Simulation summary

Within r2SCAN+rVV10, the reaction [C3H5O]* + Hf(NMe2)4 → NMe2* + [C3H5O]Hf(NMe2)3 (Hf(NMe2)4 = tetrakis(dimethylamido)hafnium) at a full inhibitor layer of acetone (bound by acetone → C3H5O* + ½ H2; 4.7 per nm²) on clean (110) facet of W (cell footprint 1.48 nm²) is found to have a q_B(reacting W, TS) from Bader charge analysis of 0.28 e, a q_B(reacting O, TS) from Bader charge analysis of -1.29 e, a q_B(reacting Hf, TS) from Bader charge analysis of 2.48 e and a q_B(reacting N, TS) from Bader charge analysis of -1.15 e.